With r²SCAN+rVV10, we obtain for Ta$_2$AsPO$_{10}$ (No. 5) (remark: doubtful: it includes the strain energy of another functional's geometry) an energy of mixing from TaPO5 and TaAsO5 in the C2/c structure of 3.676 meV/atom.